Formula  Case  Theory  Remark  q for E_VBM ≤ EF ≤ E_CBM in a-InGaZnO4 [e]
defect complex of an oxygen vacancy and an added hydrogen atom near the a-Al2O3/a-InGaZnO4 heterointerface  z = 6.4 Å into amorphous InGaZnO4, with z = 0 at interface 1  r²SCAN  one site in one model; shallow levels aren't counted; the passivant doesn't stay bonded at the defect; includes a wider rearrangement of the stack  3
Ge_Ga point defect close to the interface of amorphous SiO2 on amorphous InGaZnO4  z = 2.5 Å into amorphous InGaZnO4, with z = 0 at interface 1  r²SCAN  one site in one model; shallow levels aren't counted  1